Simulation summary

* tetragonal La2MgRh4Ge3 (No. 115): r2SCAN meta-GGA average Bader volume per La atom 21.1 Å³, average Bader volume per Mg atom 6.0 Å³, average Bader volume per Rh atom 21.9 Å³, average Bader volume per Ge atom 17.6 Å³
* monoclinic CuTeF6 (No. 9): r²SCAN+U average Bader volume per Cu atom 10.9 Å³, average Bader volume per Te atom 14.5 Å³, average Bader volume per F atom 14.9 Å³
* Ba2Cu2PuSe5 (C2/m): r²SCAN+rVV10 average Bader volume per Ba atom 26.4 Å³, average Bader volume per Cu atom 14.3 Å³, average Bader volume per Pu atom 19.9 Å³, average Bader volume per Se atom 31.0 Å³
* hexagonal Zr3Rh2IrZn3 (No. 189): r2SCAN meta-GGA average Bader volume per Zr atom 14.0 Å³, average Bader volume per Rh atom 22.3 Å³, average Bader volume per Ir atom 22.2 Å³, average Bader volume per Zn atom 14.3 Å³
* Ge3TeSe2 (P3m1): r²SCAN+rVV10 average Bader volume per Ge atom 19.5 Å³, average Bader volume per Te atom 31.9 Å³, average Bader volume per Se atom 27.4 Å³
* Ti2PdC (R3m): r2SCAN meta-GGA average Bader volume per Ti atom 9.4 Å³, average Bader volume per Pd atom 21.0 Å³, average Bader volume per C atom 12.6 Å³
* tetragonal Ca5Ge2As (No. 140): r2SCAN meta-GGA average Bader volume per Ca atom 16.2 Å³, average Bader volume per Ge atom 38.2 Å³, average Bader volume per As atom 48.2 Å³
* rhombohedral Ba2Ag15Ga2 (No. 166): r2SCAN meta-GGA average Bader volume per Ba atom 26.2 Å³, average Bader volume per Ag atom 20.1 Å³, average Bader volume per Ga atom 19.3 Å³